First-principles data

## α-quartz SiO₂ in P3₂21, trigonal, gallium substitutional on silicon (Ga_Si), charge +1, spin 1, about C1 symmetry, nucleus: Si with 4 O at 1.58 to 1.69 Å, 1.69 Å from the atom with the most spin, the lower in isotropic coupling's size of 2 such
PBEsol on HSE06 geometries results
remark: HSE06, which gave the structure, may spread the hole too far
local spin population from Voronoi analysis: -0.010 electrons

## uncovered (0001) face of ruthenium, surface Ru atom (bonded to H and 9 Ru, and to Si of the adsorbate; 0.1 Å above the adsorbate-free surface's top heavy atom) beside reacted SiHCl3 (split into Cl2Si (on Ru), H (on Ru) and Cl (on Ru)), coverage 0.99 per nm²
r2SCAN+rVV10 results
remark: other products may be lower
Ru-H bond distance: 1.79 Å
lower end of the Ru–Ru bond-length range: 2.64 Å
length of the longest ruthenium–ruthenium bond: 2.77 Å
substrate–adsorbate bond distance d(Ru–Si): 2.34 Å

## amorphous In-Ga-Zn oxide (In:Ga:Zn = 2:1:1), O atom (bonded to 3 In at 2.07 to 2.14 Å), defect-free, quenched sample 3
HSE06 on r2SCAN geometries results
remark: such values missed their lab check; a learned potential made the glass
¹⁷O quadrupolar coupling constant C_Q: 5.52 MHz

## gaseous ReH⁻, sextet, anion of: rhenium monohydride
ωB97X-D3(BJ) results
R_Re–H: 1.778 Å

## TiN(001)/m-ZrO₂(010)/TiN(001) (+5.5 O/nm²), O atom (bonded to 3 Zr at 2.08 to 2.24 Å and 1 La at 2.34 Å; bonded to the added La; 4.6 Å into the monoclinic ZrO2(010) from the electrode's outer plane) at La on Zr's site (2.8 Å into the monoclinic ZrO2(010) from the electrode's outer plane) in a stack
DFT (r2SCAN) results
remark: one small model of the interface; includes a wider rearrangement of the stack
net atomic charge of O from Bader analysis of the ground state: -1.34 e
change in the atom's electron count on creating its core hole, for bands within about 1 eV of the Fermi level: 0.00

## amorphous In-Zn-O with In:Zn = 1:2, Zn atom (bonded to 5 O; to 4 O without the defect; 3.31 Å from the defect) at an O vacancy (charge +2; the missing O was bonded to 1 In and 3 Zn; nearest metals Zn at 2.0 Å, Zn at 2.2 Å, In at 2.4 Å, Zn at 2.7 Å and Zn at 3.3 Å)
HSE06 on r2SCAN geometries results
remark: such values missed their lab check; a learned potential made the glass; includes a lasting rearrangement of the glass
⁶⁷Zn C_Q: 20.1 MHz

## bare amorphous HfO2, etch step ClF3(g) → ClF (near the surface, with no covalent bond to it) + F (on 1 Hf) + F (on 1 O) (ClF3 breaking its Cl-F bond), 1.19 nm² cell
r2SCAN+rVV10 results
remark: not checked against measurements; one patch of a glass that a learned potential made
energy of reaction, separated reactants to product: -2.34 eV

## dissociation of gaseous Si₃Cl₈⁺ into SiCl₃SiClSiCl₃ and Cl⁺, parent molecule: octachlorotrisilane
ωB97M-V//ωB97X-D3(BJ) results
remark: not checked against measurements
dissociation energy (T = 0 K): 8.14 eV